Computed values

Calculations on Fe on Sc's site in Al3Sc (Pm-3m) with DFT-r2SCAN yield a relaxation volume in a 216-site supercell of -9.2 Å^3, a minimum interatomic distance between the defect atom and Al of 2.82 Å, a Bader charge of the Fe defect atom of -0.31 e and a m_loc(Fe defect), sign relative to the total moment of the cell of 2.71 μB.